First-principles data

[r2SCAN with spin–orbit coupling] orthorhombic AlAuTe2 in Pccm, No. 49: undoped conductivity over relaxation time (a, 600 K) = 6.2e-05 ×10¹⁸ per Ω m s, undoped conductivity over relaxation time (a, 900 K) = 0.0036 ×10¹⁸ per Ω m s, undoped conductivity over relaxation time (b, 600 K) = 8e-05 ×10¹⁸ per Ω m s, undoped conductivity over relaxation time (b, 900 K) = 0.0049 ×10¹⁸ per Ω m s, undoped conductivity over relaxation time (c, 600 K) = 0.00013 ×10¹⁸ per Ω m s, undoped conductivity over relaxation time (c, 900 K) = 0.0077 ×10¹⁸ per Ω m s
[r2SCAN with spin–orbit coupling] GaAl2P3 in Cc: undoped conductivity over relaxation time (900 K) = 9.9e-05 ×10¹⁸ per Ω m s
[HSE06 with spin–orbit coupling] h-GaTe: undoped conductivity over relaxation time (a, 600 K) = 0.0017 ×10¹⁸ per Ω m s, undoped conductivity over relaxation time (a, 900 K) = 0.039 ×10¹⁸ per Ω m s, undoped conductivity over relaxation time (c, 600 K) = 0.0033 ×10¹⁸ per Ω m s, undoped conductivity over relaxation time (c, 900 K) = 0.073 ×10¹⁸ per Ω m s
[HSE06 with spin–orbit coupling] orthorhombic Ag2GeS3 in Cmc2_1, No. 36: undoped conductivity over relaxation time (900 K) = 0.00026 ×10¹⁸ per Ω m s
[r2SCAN with spin–orbit coupling] tetragonal ZnCa3ON2 in P4/mmm, No. 123 (remark: The undoped crystal's own electrons and holes change the coefficient by 10 μV/K or more up to 10¹⁹ per cm³ at 900 K, and the second set's often at heavier doping and lower temperature too. Those values hang on the gap, and on giving electrons and holes the same relaxation time. r2SCAN usually makes a gap too narrow. HSE06 gives these bands a gap of 1.47 eV): undoped conductivity over relaxation time (600 K) = 0.0032 ×10¹⁸ per Ω m s, undoped conductivity over relaxation time (900 K) = 0.081 ×10¹⁸ per Ω m s
[r2SCAN with spin–orbit coupling] tetragonal Cd4TeSeS2 in I-42m, No. 121 (remark: The undoped crystal's own electrons and holes change the coefficient by 10 μV/K or more up to 10¹⁸ per cm³ at 900 K, and the second set's often at heavier doping and lower temperature too. Those values hang on the gap, and on giving electrons and holes the same relaxation time. r2SCAN usually makes a gap too narrow. HSE06 gives these bands a gap of 1.44 eV): undoped conductivity over relaxation time (600 K) = 0.00019 ×10¹⁸ per Ω m s, undoped conductivity over relaxation time (900 K) = 0.010 ×10¹⁸ per Ω m s
[r2SCAN with spin–orbit coupling] BaGa2Te4 in Cccm (remark: The undoped crystal's own electrons and holes change the coefficient by 10 μV/K or more up to 10¹⁸ per cm³ at 600 K and up to 10¹⁹ at 900 K, and the second set's often at heavier doping and lower temperature too. Those values, of which some even have their sign reversed, hang on the gap, and on giving electrons and holes the same relaxation time. r2SCAN usually makes a gap too narrow. HSE06 gives these bands a gap of 0.95 eV): undoped conductivity over relaxation time (a, 300 K) = 1.2e-05 ×10¹⁸ per Ω m s, undoped conductivity over relaxation time (a, 600 K) = 0.013 ×10¹⁸ per Ω m s, undoped conductivity over relaxation time (a, 900 K) = 0.17 ×10¹⁸ per Ω m s, undoped conductivity over relaxation time (b, 300 K) = 1e-05 ×10¹⁸ per Ω m s, undoped conductivity over relaxation time (b, 600 K) = 0.011 ×10¹⁸ per Ω m s, undoped conductivity over relaxation time (b, 900 K) = 0.15 ×10¹⁸ per Ω m s
[r2SCAN with spin–orbit coupling] hexagonal TaBaSe3 in P6_3/mmc, No. 194 (remark: The undoped crystal's own electrons and holes change the coefficient by 10 μV/K or more up to 10²¹ per cm³ at 300 K, up to 10²¹ at 600 K and up to 10²¹ at 900 K, and the second set's often at heavier doping and lower temperature too. Those values, of which some even have their sign reversed, hang on the overlap, and on giving electrons and holes the same relaxation time. r2SCAN can close a real gap): undoped conductivity over relaxation time (a, 300 K) = 43 ×10¹⁸ per Ω m s, undoped conductivity over relaxation time (a, 600 K) = 43 ×10¹⁸ per Ω m s, undoped conductivity over relaxation time (a, 900 K) = 42 ×10¹⁸ per Ω m s, undoped conductivity over relaxation time (c, 300 K) = 210 ×10¹⁸ per Ω m s, undoped conductivity over relaxation time (c, 600 K) = 200 ×10¹⁸ per Ω m s, undoped conductivity over relaxation time (c, 900 K) = 190 ×10¹⁸ per Ω m s